crystal; symmetry; functional; result
monoclinic AsTeS₃; #14; r2SCAN+rVV10; "average Bader charge of As 0.86 e; average Bader charge of Te 0.97 e; average Bader charge of S -0.61 e"
orthorhombic Pd₈Zn₂As; #71; DFT-r2SCAN; "average Bader charge of Pd -0.17 e; average Bader charge of Zn 0.54 e; average Bader charge of As 0.27 e"
MnFe2Ge2; Pmma; DFT-r2SCAN; "average Bader charge of Mn 0.52 e; average Bader charge of Fe 0.13 e; average Bader charge of Ge -0.39 e"
orthorhombic Mo₅Fe; #65; DFT-r2SCAN; "average Bader charge of Mo 0.02 e; average Bader charge of Fe -0.09 e"
tetragonal Ba₈As₅At; #82; r2SCAN+rVV10; "average Bader charge of Ba 1.27 e; average Bader charge of As -1.86 e; average Bader charge of At -0.81 e"
orthorhombic Ti₂IrZn; #63; DFT-r2SCAN; "average Bader charge of Ti 1.36 e; average Bader charge of Ir -2.09 e; average Bader charge of Zn -0.63 e"
orthorhombic CsLuZnS₃; #63; r2SCAN+rVV10; "average Bader charge of Cs 0.83 e; average Bader charge of Lu 1.99 e; average Bader charge of Zn 0.86 e; average Bader charge of S -1.23 e"
C6H18F4O2P2Si; P21/c; r2SCAN+rVV10; "average Bader charge of H 0.09 e; average Bader charge of Si 3.40 e; average Bader charge of C -0.79 e; average Bader charge of P 3.22 e; average Bader charge of O -1.59 e; average Bader charge of F -0.88 e"